{"compound": "OsAl", "space_group": "Pm-3m, #221", "system": "vacancy-mediated cadmium diffusion, on Al's site, paired with a vacancy of Al, rich limits set by the pure elements or spontaneous vacancies, ignoring other compounds", "method": "optB86b-vdW on r2SCAN geometries", "remark": "the same calculation in r2SCAN missed its lab check; an upper bound; diffusion in real samples may be far faster", "activation energy of diffusion with equilibrium vacancies, Os-rich [eV]": 5.37, "activation energy of diffusion with equilibrium vacancies, Al-rich [eV]": 6.11}
{"compound": "OH-terminated α-cristobalite SiO2(101) with 4.9 OH nm⁻² as single silanols", "system": "reaction O-AlEt2* + H2O2 → O-AlEt(OOH)* + C2H6 (co-reactant's ligand exchange; following O-H* + AlEt3 → O-AlEt2* + C2H6; the grafted Al is bonded to one O and one OH of the surface), 1.63 nm² cell", "method": "r2SCAN+rVV10", "remark": "this method missed its lab check on barriers", "activation energy from the adsorbed state [eV]": 0.67, "TS energy relative to isolated reactants [eV]": -0.27, "E_a,rev (from adsorbed products) [eV]": 1.12}
{"compound": "pristine RuAl (110) facet", "system": "Ru atom (bonded to 4 C, and to 2 Ru and 2 Al of the surface) of intact adsorbed (benzene)(1,3-cyclohexadiene)ruthenium, coverage 1.00 per nm²", "method": "RPBE ΔSCF on r2SCAN+rVV10 geometries", "remark": "not checked against measurements; partly dissociated, with a bond stretched by over 18%; at best metastable, as a reacted form is lower; less sure for a transition metal in a compound", "core-level Ru 3d5/2 binding-energy shift (relative to Ru bonded to 10 C in gaseous Ru(C6H6)(chd), after adding the adsorbate-free surface's work function) [eV]": -1.26}
{"compound": "titanium monoaluminide (TiAl)", "space_group": "P4/mmm, #123", "system": "freestanding 1.39-nm-thick (111)-oriented thin film, indices of the four-atom cell, 6 atomic layers, 300 K, current along [1-10]", "method": "RPBE on rescaled r2SCAN geometries", "remark": "not checked against measurements; a lower magnetic state may have been missed", "Sharvin conductance per unit width [G₀/nm]": 8.66, "G_ballistic/A [×10¹⁵ S/m²]": 0.479, "ballistic conductance per unit area normalised by its bulk value": 0.568, "σ/σ_bulk (same constant τ)": 0.416, "majority-spin ballistic conductance fraction G_maj/(G_maj + G_min) [%]": 46}
{"compound": "amorphous oxide of In and Ga in the atomic ratio 1:2", "system": "O atom (neighbours Ga at 1.82 Å (which has 5 O), Ga at 1.90 Å (5 O), In at 2.14 Å (4 O); 3.18 Å from the defect) at an O vacancy holding one H (charge 0; as H on metal; the missing O was bonded to 1 In and 3 Ga; nearest metals Ga at 1.4 Å, Ga at 2.2 Å, In at 2.3 Å, Ga at 2.7 Å and Ga at 3.3 Å)", "method": "HSE06 on r2SCAN geometries", "remark": "not checked against measurements; a learned potential made the glass; it may ionize in a larger cell; this form is never the stable one in HSE06", "isotropic component of the ¹⁷O hyperfine tensor [MHz]": -91.0, "smallest-magnitude principal value of the ¹⁷O hyperfine tensor [MHz]": -80.0, "principal ¹⁷O hyperfine coupling constant of intermediate magnitude [MHz]": -80.0, "¹⁷O hyperfine principal value (largest in magnitude) [MHz]": -112}
{"compound": "reaction CH3OH* → CH3* + OH* on Ru(0001) precovered with 1.9 (MeCp) per nm²", "system": "1.59 nm² cell", "method": "rev-vdW-DF2", "remark": "this method missed its lab check on clean surfaces' barriers", "barrier height from the adsorbed reactant to the transition state [eV]": 1.43, "activation barrier for the back reaction starting from separately adsorbed products [eV]": 2.40, "apparent activation barrier, referenced to the gas-phase reactant [eV]": 0.85}
{"compound": "amorphous oxide of Ga and Zn in the atomic ratio 5:1", "system": "O atom (neighbours Ga at 1.82 Å (which has 4 O), Ga at 1.86 Å (4 O), Zn at 2.03 Å (4 O)), defect-free, quenched sample 8", "method": "r2SCAN", "remark": "not checked against measurements; a learned potential made the glass", "initial-state contribution to the O 1s binding energy shift from the average over O atoms in the defect-free film [eV]": 0.10}
{"compound": "isolated W adatom on Ta(110) under 3% biaxial compressive strain", "method": "PBEsol", "remark": "the same calculation in r2SCAN+rVV10 missed its lab check on metal adatoms", "E_ad, free-atom reference (negative for exothermic adsorption) [eV]": -7.171}
{"compound": "otherwise hydrogen-terminated Si(111) surface", "system": "band of the antisymmetric deformation of BH3 bonded to Si (the lower in wavenumber of 2 such; one mode per cell) at the reacting site after the step B2H6(g) → BH3* + BH3(g) (at two neighbouring top atoms (bare Si and bare Si)), 1.2 nm² cell", "method": "r2SCAN+rVV10", "remark": "not checked against measurements; the product may have lower forms", "IR intensity per cell from the dynamic dipole normal to the surface [km/mol]": 3.9}
{"compound": "indium monophosphide (InP)", "system": "bismuth at the indium position, in its lowest form at each charge", "method": "HSE06", "hydrostatic strain-induced shift in formation energy for charge state q = +2 at ΔV/V = -1.5%, with E_F at the valence band maximum [meV]": 78, "hydrostatic strain-induced shift in formation energy for charge state q = +2 at ΔV/V = +1.5%, with E_F at the valence band maximum [meV]": -75, "ΔE_form (-2% biaxial strain, (001) plane, q = +2, E_F at VBM) [meV]": 240, "ΔE_form (+2% biaxial strain, (001) plane, q = +2, E_F at VBM) [meV]": 156, "formation energy relative to the unstrained crystal at -1% strain under [110] uniaxial stress, charge +2, Fermi energy at the valence band edge [meV]": 126, "formation energy relative to the unstrained crystal at +1% strain under [110] uniaxial stress, charge +2, Fermi energy at the valence band edge [meV]": 41}
{"compound": "clean wurtzite ZnO(10-10)", "system": "Zn atom (in C2H5Zn; bonded to C, and to O of the surface) of the adsorbed product of the step ZnEt2 → ZnEt* + Et*, coverage 0.75 per nm²", "method": "r2SCAN ΔSCF on r2SCAN+rVV10 geometries", "remark": "not checked against measurements; the product may have lower forms", "core-level Zn 2p3/2 binding-energy shift relative to Zn bonded to 2 C in gaseous ZnEt2 [eV]": -0.80, "initial-state part of the Zn 2p3/2 shift (relative to Zn bonded to 2 C in gaseous ZnEt2) [eV]": 0.49, "final-state (screening) part of the Zn 2p3/2 shift (relative to Zn bonded to 2 C in gaseous ZnEt2) [eV]": -1.29}
{"compound": "pristine In0.5Ga0.5As (110) facet", "system": "F atom (bonded to Ga of the surface) of reacted XeF2 (split into Xe (with no bond to the surface), F (on Ga) and F (on As)), coverage 0.69 per nm²", "method": "r2SCAN+rVV10", "remark": "the alloy is an ordered stand-in; other products may be lower", "d(F–Ga_surf) [Å]": 1.78, "vertical distance above the highest heavy atom of the adsorbate-free surface [Å]": 1.0}
{"compound": "the aqueous equilibrium [Pd(C2O4)(H2O)2] ⇌ [Pd(C2O4)(OH)(H2O)]⁻ + H⁺", "system": "ligand, in any protonation state: oxalate", "method": "PBE0-D3(BJ)/SMD//B3LYP-D4 with no outer waters and a literature proton hydration energy", "remark": "the same calculation in ωB97M-V/SMD missed its lab check; the method's mean absolute error on like measurements is 4.1 log units", "acid dissociation exponent at 25 °C": 6.6}
{"compound": "a free-standing (101) film of 6 cation layers cut from anatase (I41/amd) TiO2", "system": "2×1 cell, bare, doped with 1 Mg for Ti and 1 O vacancy per 39 Å² cell, dopants in the outermost cation layer", "method": "r2SCAN+rVV10", "remark": "this method missed its lab check", "segregation energy from the film center, negative if favorable [eV per Mg]": -0.872}
{"compound": "gallium mononitride (GaN)", "system": "iron at the gallium position next to cadmium at the gallium position, charge 0, spin 2, about C1 symmetry, nucleus: Ga with 4 N at 1.93 to 1.95 Å, 3.23 Å from the atom with the most spin", "method": "PBEsol on HSE06 geometries", "remark": "the isotropic part lacks core polarization", "A_iso(⁶⁹Ga) [MHz]": 21.2, "b(⁶⁹Ga) (axial hf term, A∥ = a + 2b) [MHz]": 2.36}
{"compound": "O_i near the a-Al2O3/a-In3GaZn2O8 interface", "system": "5.6 Å into the amorphous Al2O3 from interface 1, bonded to 1 Al + 1 O at charge 0, bonded to 3 Al at charge -2", "method": "HSE06", "remark": "one site in one model; the defect moves or rebonds away from this site; its depth differs with its charge; this method missed its lab check", "A_iso(17O) of the atom with the highest spin population, q = -1 [MHz]": -55.3}